Compound; Symmetry; Case; Functional; Minimum interatomic distance r_min for Ir-Ir pairs [Å]; d_min(Ir–Cu) [Å]; Minimum interatomic distance r_min for Cu-Cu pairs [Å]
Cu; Fm-3m; randomly distributed Ir_Cu substitutional defects, 2.9 per 100 lattice sites; DFT (PBEsol); 2.55; 2.53; 2.47